rev-vdW-DF2 predicts that BiCuSnO2S (#129) has a magnetic moment of 0.00 μ_B/atom. r²SCAN gives BaCaFeCu3As4 (#65) a calculated density of 6.16 g/cm^3, an E_compound − E_competing phases of 19 meV atom⁻¹, an E_coh of 3.82 eV atom⁻¹ and an electronic DOS g(E_F) of 0.30 per eV per atom. vdW-DF3-opt2 predicts that Tl2Ge7S8 (#14) has a formation energy of -0.33 eV atom⁻¹. r²SCAN+rVV10 gives MgCd3Te4 (#215) a shear elastic modulus of 13 GPa and a Young's modulus (Y) of 36 GPa. r²SCAN gives Ac5OsS4 (C2/m) a theoretical bandgap energy of 0.00 eV. r²SCAN gives SrCe6O12 (#148) a magnetic moment of 0.11 μ_B/atom. HSE06 gives Li4La2BeSiO8 (P-42m) a formation energy of -2.76 eV atom⁻¹. r²SCAN gives a neutral Ga-site vacancy in Gd24Ga8O47 (#6) (gallium chemical potential at its upper limit) an energy of formation of 3.02 eV. r²SCAN+U gives the La8CuNi3O16(1 1 0) surface (#12) (on: anion) a H adsorption energy at an anion site of -0.89 eV. r²SCAN predicts that Hf2OsCd (#129) has a shear elastic modulus of 62 GPa and a Young's modulus (Y) of 161 GPa. r²SCAN+rVV10 predicts that TlZr2AsSe2 (R3m) has a calculated density of 7.24 g/cm^3, an E_compound − E_competing phases of 4 meV atom⁻¹, an E_coh of 5.05 eV atom⁻¹ and an electronic DOS g(E_F) of 0.29 per eV per atom. r²SCAN gives the Sc3WRu4(4 2 1) surface (#123) an electron work function of 3.61 eV.